Simulation summary

According to DFT (r2SCAN), polar o-HfO₂ with 6.25% of the cations replaced by Ce ((001) film at -2% biaxial strain, one quasi-random Hf30Ce2O64 cell) (remark: not checked against measurements) has an average clamped static dielectric constant of 21.2, an out-of-plane static relative permittivity of the film, strain-clamped of 22.6, an ε_∞ (mean) of 4.87, an ε_aa(0) at fixed strain, a being the long axis of 18.8, a κ along b (static, fixed strain) of 22.3 and an ε_c at fixed strain (static, polar axis) of 22.6. At the DFT-PBEsol level, perovskite-phase SrTiO₃ with Ta occupying 1 of the Ti sites and N occupying 1 of the O sites in 4 formula units (lowest arrangement found, stress-free, space group P4, pseudocubic axes a ≤ b ≤ c, single domain at 0 K and fixed strain) (remark: the same calculation in r2SCAN+rVV10 missed its lab check; the cell is polar, so this may be a frozen ferroelectric's response; omits the quantum motion that keeps real SrTiO3 non-polar) shows an orientationally averaged static dielectric constant of 181, a zero-frequency relative permittivity along a of 231, a static permittivity in the b direction of 231 and a static dielectric tensor component ε_cc of 81.5.